Simulation summary

HfO2 (polar orthorhombic Pca2₁) doped with Gd on 12.5% of the cation sublattice and charge-balanced by vacancies on 3.12% of O sites, clamped to the polar phase's (001) plane at 0% biaxial strain, in its own lowest orientation, one quasi-random Hf28Gd4O62 cell by r²SCAN+rVV10 => effective coordination number of gadolinium 6.8, average bond distance of Gd to its bonded neighbors 2.317 Å, effective coordination number of hafnium 6.5, average bond distance of Hf to its bonded neighbors 2.125 Å, effective coordination number of oxygen 3.3, average bond distance of O to its bonded neighbors 2.138 Å
Hf0.5Zr0.5O2 (polar orthorhombic Pca2₁) doped with Gd on 12.5% of the cation sublattice and charge-balanced by vacancies on 3.12% of O sites, clamped to the polar phase's (111) plane at 0% biaxial strain, in its own lowest orientation, one quasi-random Hf14Zr14Gd4O62 cell by r²SCAN+rVV10 => effective coordination number of gadolinium 6.8, average bond distance of Gd to its bonded neighbors 2.321 Å, effective coordination number of hafnium 6.5, average bond distance of Hf to its bonded neighbors 2.123 Å, effective coordination number of zirconium 6.6, average bond distance of Zr to its bonded neighbors 2.145 Å
Pca2_1 Hf0.5Zr0.5O2:(La,Gd) with 6.25% La and 6.25% Gd on the cation sublattice and 3.12% charge-compensating V_O on the O sublattice, stress-free, one quasi-random Hf14Zr14La2Gd2O62 cell by r²SCAN+rVV10 => effective coordination number of gadolinium 6.7, average bond distance of Gd to its bonded neighbors 2.318 Å, effective coordination number of oxygen 3.3, average bond distance of O to its bonded neighbors 2.148 Å
polar orthorhombic (Pca21) HfO2 with Gd on 6.25% of the cation sites and compensating vacancies on 1.56% of the O sites, clamped to the polar phase's (111) plane at +1% biaxial strain, in its own lowest orientation, one quasi-random Hf30Gd2O63 cell by r²SCAN+rVV10 => effective coordination number of gadolinium 6.4, average bond distance of Gd to its bonded neighbors 2.299 Å, effective coordination number of hafnium 6.6, average bond distance of Hf to its bonded neighbors 2.135 Å, effective coordination number of oxygen 3.4, average bond distance of O to its bonded neighbors 2.140 Å